DFT results

- MgLa2SiO6 [P4/mmm]: AM05 volume 11.0 Å³/atom
- cubic double perovskite Sr2CrReO6: CHGNet 0.3.0 (machine-learned potential) volume 12.4 Å³/atom